Calculations on a neutral Zn vacancy in spinel ZnIn2O4 (Fd-3m) (28-atom cell) with GGA-PBE yield a net magnetic moment of the simulation cell (spin only) of 2 μ_B and a maximum site-projected spin moment of 0.390 μ_B.

Calculations on As_S (next to 4 Cd) in trigonal Cd5HgS5Se (P31m, trigonal) (doped with 6.67% arsenic) with GGA-PBEsol (remark: doubtful: the moment doesn't fit the electron count, so bands are partly filled on this k-mesh) yield a net magnetic moment of the simulation cell (spin only) of 0.500 μ_B and a maximum site-projected spin moment of 0.110 μ_B.